Calculated properties

Task: estimate the rev-vdW-DF2 result for atomic O adsorbed on Ru(10-15) precovered with 2.2 tmm per nm² (1.35 nm² cell, tmm: trimethylenemethane) (remark: the layer rearranges into a lower form than its reference; the search may have missed a lower arrangement of the layer).
Answer: d_min(O–Ru), adsorbate O to surface Ru 1.89 Å